{"compound": "Ge3Mo2O9", "space_group": "P-1, No. 2", "system": "(102) facet", "method": "r2SCAN+U", "surface energy [J/m²]": 1.34}